Computed values

Within rev-vdW-DF2, Ru(CH2CHCHCH2)(PhEt) adsorbed on Ru(0001) precovered with 0.6 PhEt per nm² (1.59 nm² cell, PhEt: ethylbenzene) is found to have a net Bader charge on the adsorbate of -0.49 e, a work function change on adsorption of -0.70 eV and a highest harmonic wavenumber of the adsorbate of 3095 cm-1.
SiH₃(NiPr₂) adsorbed on the clean NiSi(010) surface, indexed in the Pnma setting with b shortest (not dissociated, surface concentration 0.89E14 cm-2) was studied in r2SCAN+rVV10 (remark: the thin slab distorts; the surface is metastable, as it has a lower form), where its net Bader charge on the adsorbate equals -0.12 e and its work function change on adsorption equals -1.35 eV.
Within rev-vdW-DF2, AlH adsorbed on the Al-terminated RuAl(100) surface is found to have a net Bader charge on the adsorbate of -0.58 e, a work function change on adsorption (one adsorbate per 1.07 nm²) of 0.57 eV and a highest harmonic wavenumber of the adsorbate of 1230 cm-1.
atomic Cl adsorbed on Mo(110) precovered with 23.2 B per nm² (1.12 nm² cell) was studied in rev-vdW-DF2, where its net Bader charge on the adsorbate equals -0.60 e, its work function change on adsorption equals -0.01 eV and its highest harmonic wavenumber of the adsorbate equals 370 cm-1.
Within r2SCAN+rVV10, Si(OH)(OtBu)3 adsorbed on α-cristobalite SiO2(101) with 4.9 single silanols per nm² (not dissociated, surface concentration 0.61E14 cm-2) is found to have a net Bader charge on the adsorbate of 0.05 e and a vacuum level shift on adsorption of -0.52 eV.
Within rev-vdW-DF2, cyclo[CH2CH2CH2CH2CH2CH2CH2CH] adsorbed on Ir(111) is found to have a net Bader charge on the adsorbate of 0.01 e, a work function change on adsorption (one adsorbate per 1.03 nm²) of -1.00 eV and a highest harmonic wavenumber of the adsorbate of 2969 cm-1.
AlH₃Cl adsorbed on the Al-terminated Al₃Ti(110) surface was studied in rev-vdW-DF2 (remark: some starts fell apart, so it may be short-lived), where its net Bader charge on the adsorbate equals -1.78 e, its work function change on adsorption (one adsorbate per 1.4 nm²) equals 0.36 eV and its highest harmonic wavenumber of the adsorbate equals 1306 cm-1.
Within r2SCAN+rVV10, AlCl₃ adsorbed on CH₃-terminated Si(111), with one CH₃ on each top Si atom (not dissociated, surface concentration 0.87E14 cm-2) is found to have a net Bader charge on the adsorbate of -0.02 e and a vacuum level shift on adsorption of 0.98 eV.